First-principles data

When As2SnSe5 (No. 1) is calculated with B3PW91, the calculated E_gap is 2.0 eV.

We ran DFT-r2SCAN on ZrTiSi (No. 139) (+1.2% (001) biaxial strain) and found that its calculated E_gap is 0.0 eV.

We ran DFT-r2SCAN on Sc4AsN3 (No. 221) and found that its calculated E_gap is 0.0 eV.

When BiTe2 (No. 2) is calculated with HSE06+D3(BJ), the calculated E_gap is 0.0 eV.

When LiTlCl2 (No. 63) (+1.5% (010) biaxial strain) is calculated with mBJ, the calculated E_gap is 4.5 eV.

When Zr2AlO (No. 194) is calculated with DFT-HSE06, the calculated E_gap is 0.0 eV.

We ran DFT (LDA) on Ag2ZnSiSe3S (No. 1) and found that its calculated E_gap is 1.0 eV.

We ran r2SCAN+SOC on LuScN2 (C2/m) and found that its calculated E_gap is 0.2 eV.